## Ga2Y2Se (R-3m, rhombohedral), +3% isotropic strain within the (0001) plane
HSE06 hybrid DFT results
mean density of states in a window of roughly ±0.2 eV centred on E_F: 0.195 states/eV per atom

## Pd3Ag2 (P4/mmm)
DFT (PBEsol) results
atomic volume: 15 Å³/atom

## CoCu3 (Pm-3m), spins parallel
AM05 results
net spin moment: 0.3 μB/atom

## Sr2GeO4 (Fddd), +1.6% uniaxial strain along [100], other dimensions held
r2SCAN meta-GGA results
⟨d_NN⟩: 1.980 Å
shortest O–X distance (X in the first shell): 1.775 Å
d_max from O to its first coordination shell: 1.775 Å

## CuAu-ordered GaInSb2 (P-4m2, tetragonal)
r2SCAN meta-GGA results
remark: doubtful: the gap is so narrow that the bands may be crossed or inverted
computed minimum direct band gap: 0.076 eV
experiment: Ga0.5In0.5Sb (alloy, F-43m): band gap 0.43 eV

## SnMg4SiO8 (P3m1, trigonal)
rigid-ion Morse (force field) results
atomic volume: 12 Å³/atom

## Te2Se (P63mc, hexagonal)
HSE06+D3 results
computed minimum direct band gap: 0.923 eV

## Cu2Ni6Ca3Ba (R3m, rhombohedral)
r2SCAN+rVV10 results
atomic volume: 16 Å³/atom